Within LDA, rhombohedral TiPS3 [R-3] is found to have a magnetization M of 0.07 μ_B/atom.

Within r2SCAN, tetragonal intermetallic Fe3Co2 [I4/mmm] (biaxially strained by +2.25% in the (001) plane) is found to have a magnetization M of 2.42 μ_B/atom.

When MnFe2O4 (Fd-3m) is measured, the saturation moment per atom is 0.714 μB (extrapolated to 0 K). Within r2SCAN, spinel MnFe2O4 [Fd-3m] is found to have a magnetization M of 0.71 μ_B/atom.

Within r2SCAN, monoclinic sodium silver nickel oxide Na3AgNiO3 [Cc] is found to have a magnetization M of 0.25 μ_B/atom.

cubic cobalt nickel silicide CoNiSi [F-43m] was studied in r2SCAN, where its magnetization M equals 0.66 μ_B/atom.

Within PBEsol, rhombohedral titanium aluminum oxide TiAl3O6 [R3] (ε_biax = +2.25% in the (0001) plane, all other strains zero) is found to have a magnetization M of 0.10 μ_B/atom.

tetragonal manganese gold gallium carbide Mn6AuGaC2 [P4/mmm] (biaxially strained by +0.5% in the (100) plane) was studied in r2SCAN, where its magnetization M equals 1.86 μ_B/atom.

Within r2SCAN, tetragonal intermetallic V2MnFe [P4/mmm] (remark: doubtful) is found to have a magnetization M of 0.19 μ_B/atom.

trigonal aluminum titanium oxide AlTiO3 [P3m1] was studied in PBE, where its magnetization M equals 0.20 μ_B/atom.

Within PBEsol, rhombohedral vanadium indium oxide V3InO6 [R3] is found to have a magnetization M of 0.60 μ_B/atom.

cubic intermetallic TiWCo4 [F-43m] (-2% strain applied along the [110] axis) was studied in PBE, where its magnetization M equals 0.26 μ_B/atom.

monoclinic Li3Co3OF7 [Cm] was studied in PBE+U, where its magnetization M equals 0.21 μ_B/atom.

Within revTPSS, hexagonal intermetallic Ir6AgNi [P-6m2] is found to have a magnetization M of 0.39 μ_B/atom.

orthorhombic intermetallic MnFeCoNi5 [Pmmm] was studied in PBEsol, where its magnetization M equals 1.27 μ_B/atom.

orthorhombic copper iron manganese oxide CuFeMnO4 [Imma] was studied in PBE, where its magnetization M equals 0.85 μ_B/atom.

Within r2SCAN, tetragonal cesium cobalt oxide Cs6Co2O5 [P4_2/mnm] is found to have a magnetization M of 0.00 μ_B/atom.

Experimentally, Mn3O4 (I41/amd) has a saturation moment per atom of 0.264 μB (body-centred tetragonal). tetragonal manganese oxide Mn3O4 [I4_1/amd] was studied in PBEsol (remark: not the ground state), where its magnetization M equals 1.84 μ_B/atom.

Within revPBE, CaMn2O4 [C2/c] is found to have a magnetization M of 0.00 μ_B/atom.

rhombohedral rubidium chromium platinum fluoride Rb4CrPtF12 [R-3m] (at the lattice parameters of K4CrPtF12) was studied in HSE06, where its magnetization M equals 0.11 μ_B/atom.

Within PBEsol, hexagonal ruthenium molybdenum phosphide RuMoP [P-62m] (at the lattice parameters of ZrMoP) is found to have a magnetization M of 0.13 μ_B/atom.

Within PBEsol, NaMnVF6 [P42nm] (-0.5% biaxial strain in the (001) plane) is found to have a magnetization M of 0.78 μ_B/atom.

Within r2SCAN, tetragonal SbVO4 [I-4m2] (remark: not the ground state) is found to have a magnetization M of 0.33 μ_B/atom.

tetragonal Tl2MnGeTe4 [I-42m] (biaxially strained by -1.2% in the (001) plane) was studied in RPBE, where its magnetization M equals 0.00 μ_B/atom.

orthorhombic titanium tantalum oxide TiTaO4 [Cmmm] was studied in PBE, where its magnetization M equals 0.12 μ_B/atom.